HSEsol predicts that tetragonal Pt<sub>2</sub>Cu<sub>3</sub> in I4/mmm has a calculated E<sub>g</sub> of 0.00 eV. DFT-HSE06 predicts that orthorhombic PbHg<sub>3</sub>Te<sub>4</sub> in Amm2 (chemically ordered, Imm2) (remark: doubtful: a label or description may not fit the structure that was computed) has a calculated E<sub>g</sub> of 0.00 eV. MS-B86bl gives rhombohedral TaTiCo<sub>3</sub>Cu in R3m (uniaxially strained by +1.6% along [0001]) a calculated E<sub>g</sub> of 0.00 eV. r²SCAN+SOC gives tetragonal IrPt<sub>4</sub>Ni<sub>3</sub> in I4/mmm a calculated E<sub>g</sub> of 0.00 eV. r²SCAN+D3(BJ)-ATM gives orthorhombic Ce<sub>2</sub>O<sub>2</sub>Cl<sub>5</sub> in Cmmm ((010) in-plane biaxial strain of -1.5%) a calculated E<sub>g</sub> of 0.00 eV. DD-r²SCANH predicts that monoclinic ordered In<sub>0.5</sub>Al<sub>1.5</sub>S<sub>0.5</sub>Te<sub>2.5</sub> in Cm has a calculated E<sub>g</sub> of 1.75 eV. DFT-HSE06 predicts that trigonal Pb<sub>6</sub>GeSi<sub>5</sub> in P3m1 has a calculated E<sub>g</sub> of 0.00 eV. DFT-r2SCAN predicts that rhombohedral Ba<sub>2</sub>SrLu<sub>4</sub>O<sub>9</sub> in R32 (P = 15 GPa) has a calculated E<sub>g</sub> of 3.63 eV. HSEsol predicts that orthorhombic VPt<sub>3</sub> in Pmmn (constrained to the NbPt<sub>3</sub> lattice) has a calculated E<sub>g</sub> of 0.00 eV. WC predicts that trigonal ScAgSe<sub>2</sub> in P-3m1 ((10-10) in-plane biaxial strain of +2.25%, no out-of-plane cell relaxation) has a calculated E<sub>g</sub> of 0.69 eV. DFT (LDA) predicts that trigonal Ni<sub>8</sub>AuCuSn<sub>2</sub> in P3m1 has a calculated E<sub>g</sub> of 0.00 eV. DFT-HSE06 predicts that monoclinic HfTi<sub>2</sub>Zn<sub>2</sub>Al<sub>2</sub> in C2/m ((001) in-plane biaxial strain of +2.25%, no out-of-plane cell relaxation) has a calculated E<sub>g</sub> of 0.00 eV. DFT-HSE06 predicts that Ta3MoN2 in P3m1 (+3% biaxial strain in the (0001) plane, other dimensions held) has a calculated E<sub>g</sub> of 0.00 eV. PBEsol+DMFT predicts that rhombohedral NaFeO<sub>3</sub> in R-3 has a calculated E<sub>g</sub> of 1.56 eV. DFT-r2SCAN predicts that trigonal ordered Ga<sub>0.5</sub>Al<sub>1.5</sub>BN<sub>3</sub> in P3m1 (P = 2.5 GPa) has a calculated E<sub>g</sub> of 4.14 eV. HSEsol gives rhombohedral Mn<sub>3</sub>WO<sub>6</sub> in R-3 (remark: not the ground state) a calculated E<sub>g</sub> of 2.34 eV.